DFT results

Q: What does r2SCAN with HSE06's shift give for silicon boron aluminum oxynitride glass (B/(Si+B+Al) = 0.36, Al/(Si+B+Al) = 0.24, N/(N+O) = 0.5) (remark: a learned potential made the glass)?
A: The calculated Tauc optical gap is 5.24 eV and the refractive index at 633 nm is 1.752.

Task: estimate the r2SCAN with HSE06's shift result for silicon yttrium aluminum oxynitride glass (Y/(Si+Y+Al) = 0.3, Al/(Si+Y+Al) = 0.13, N/(N+O) = 0.2) (remark: a learned potential made the glass).
Answer: calculated Tauc optical gap 5.44 eV and refractive index at 633 nm 1.784

Q: What does r2SCAN with HSE06's shift give for Ge0.2Sb0.05Te0.25S0.5 glass (remark: a learned potential made the glass; this method failed a lab check: Tauc gap, between like materials)?
A: The calculated Tauc optical gap is 1.33 eV.

Q: What does r2SCAN with HSE06's shift give for Ta0.75Ti0.25O2.375 glass (remark: a learned potential made the glass)?
A: The calculated Tauc optical gap is 4.36 eV and the refractive index at 633 nm is 2.172.

Q: What does r2SCAN with HSE06's shift give for Zn0.51Ge0.3W0.19O1.68 glass (remark: a learned potential made the glass)?
A: The calculated Tauc optical gap is 4.18 eV and the refractive index at 633 nm is 1.907.

Q: What does r2SCAN with HSE06's shift give for Ta0.58Bi0.34Ti0.08O2.12 glass (remark: a learned potential made the glass)?
A: The calculated Tauc optical gap is 4.15 eV and the refractive index at 633 nm is 2.195.

Q: What does r2SCAN with HSE06's shift give for Zr0.5Ti0.33Bi0.17O1.915 glass (remark: a learned potential made the glass)?
A: The calculated Tauc optical gap is 4.02 eV and the refractive index at 633 nm is 2.304.

Task: estimate the r2SCAN with HSE06's shift result for Si–Te–S glass (10 at.% Si, 50 at.% Te and 40 at.% S) (remark: a learned potential made the glass; this method failed a lab check: Tauc gap, between like materials).
Answer: calculated Tauc optical gap 0.824 eV

Task: estimate the r2SCAN with HSE06's shift result for Ge–Si–Te–S glass (10 at.% Ge, 20 at.% Si, 40 at.% Te and 30 at.% S) (remark: a learned potential made the glass; this method failed a lab check: Tauc gap, between like materials).
Answer: calculated Tauc optical gap 0.794 eV

Task: estimate the r2SCAN with HSE06's shift result for As0.05P0.1Te0.5S0.35 glass (remark: a learned potential made the glass; this method failed a lab check: Tauc gap, between like materials).
Answer: calculated Tauc optical gap 0.812 eV

Task: estimate the r2SCAN with HSE06's shift result for amorphous Ge50S31Te19 (remark: a learned potential made the glass; this method failed a lab check: Tauc gap, between like materials).
Answer: calculated Tauc optical gap 0.462 eV

Q: What does r2SCAN with HSE06's shift give for Si0.56K0.3P0.14O1.62 glass (remark: a learned potential made the glass)?
A: The calculated Tauc optical gap is 6.58 eV and the refractive index at 633 nm is 1.473.

Task: estimate the r2SCAN with HSE06's shift result for La0.74Sc0.26O1.5 glass (remark: a learned potential made the glass).
Answer: calculated Tauc optical gap 5.05 eV and refractive index at 633 nm 2.088

Task: estimate the r2SCAN with HSE06's shift result for Ta0.38Si0.3Zr0.22Y0.1O2.14 glass (remark: a learned potential made the glass).
Answer: calculated Tauc optical gap 5.08 eV and refractive index at 633 nm 1.936

Task: estimate the r2SCAN with HSE06's shift result for amorphous As50Sn13Te37 (remark: a learned potential made the glass; this method failed a lab check: Tauc gap, between like materials).
Answer: calculated Tauc optical gap 0.504 eV

Q: What does r2SCAN with HSE06's shift give for boron yttrium silicon aluminum oxynitride glass (Y/(B+Y+Si+Al) = 0.23, Si/(B+Y+Si+Al) = 0.19, Al/(B+Y+Si+Al) = 0.05, N/(N+O) = 0.43) (remark: a learned potential made the glass)?
A: The calculated Tauc optical gap is 4.72 eV and the refractive index at 633 nm is 1.841.

Task: estimate the r2SCAN with HSE06's shift result for B0.45Si0.3Ca0.25O1.525 glass (remark: a learned potential made the glass).
Answer: calculated Tauc optical gap 6.84 eV and refractive index at 633 nm 1.574

Task: estimate the r2SCAN with HSE06's shift result for Si0.51B0.25Al0.24O1.755 glass (remark: a learned potential made the glass).
Answer: calculated Tauc optical gap 7.00 eV and refractive index at 633 nm 1.503

Task: estimate the r2SCAN with HSE06's shift result for As0.41Se0.23S0.36 glass (remark: a learned potential made the glass; this method failed a lab check: Tauc gap, between like materials).
Answer: calculated Tauc optical gap 1.78 eV

Q: What does r2SCAN with HSE06's shift give for Si0.58Al0.24B0.18O1.79 glass (remark: a learned potential made the glass)?
A: The calculated Tauc optical gap is 7.14 eV and the refractive index at 633 nm is 1.492.

Task: estimate the r2SCAN with HSE06's shift result for Si0.5K0.3P0.14Na0.06O1.53 glass (remark: a learned potential made the glass).
Answer: calculated Tauc optical gap 6.36 eV and refractive index at 633 nm 1.478

Q: What does r2SCAN with HSE06's shift give for Hf0.57Ti0.23Mg0.2O1.8 glass (remark: a learned potential made the glass)?
A: The calculated Tauc optical gap is 4.56 eV and the refractive index at 633 nm is 2.098.

Q: What does r2SCAN with HSE06's shift give for Al0.48Si0.3B0.22O1.65 glass (remark: a learned potential made the glass)?
A: The calculated Tauc optical gap is 6.40 eV and the refractive index at 633 nm is 1.541.

Task: estimate the r2SCAN with HSE06's shift result for Si0.23P0.07Te0.5S0.2 glass (remark: a learned potential made the glass; this method failed a lab check: Tauc gap, between like materials).
Answer: calculated Tauc optical gap 0.899 eV